Pb2UO5 [C2/c] was studied in DFT-r2SCAN, where its hole effective mass at 7° from the normal to the bc plane equals 1.4 m₀, its hole mass 7° off the c-axis equals 3.1 m₀ and its hole effective mass along b equals 3.1 m₀.

Within DFT-r2SCAN, Cr3RhS6 [R-3] is found to have a m* of holes parallel to the (001) plane of 1.2 m₀ and a hole effective mass along the c axis of 1.3 m₀.